Simulation summary

ωB97X-D3(BJ) run on gaseous Sn(O2CH)2⁻, doublet, rearranged, anion of: bis(formato)tin finished: shortest Sn–O interatomic distance = 2.189 Å
PBE0-D3(BJ) run on gaseous Sn(OH)2 finished: d_min(Sn-O), central atom to ligand = 1.969 Å, longest Sn–O distance from central atom to ligand = 1.989 Å, q_IAO of the central Sn = 0.99 e, QTAIM atomic charge q(Sn) at the central atom = 1.31 e
ωB97X-D3(BJ) run on gaseous Sn(dmamp)2, name: bis(1-dimethylamino-2-methyl-2-propoxo)tin finished: distance from the Sn centre to the nearest ligand O atom = 2.034 Å, largest Sn–O separation between centre and ligand = 2.051 Å, distance from the Sn centre to the nearest ligand N atom = 2.426 Å, largest Sn–N separation between centre and ligand = 2.542 Å, nitrogen–tin–nitrogen angle = 145 °, smallest angle between Sn–N and Sn–O bonds at the same Sn atom = 74 °
ωB97X-D3(BJ) run on gaseous Sn(OH)(dmap)⁻, doublet, rearranged, anion of: (1-dimethylamino-2-propoxo)(hydroxo)tin (remark: the ion is at best metastable) finished: shortest Sn–O interatomic distance = 2.068 Å, d(Sn–N) = 4.524 Å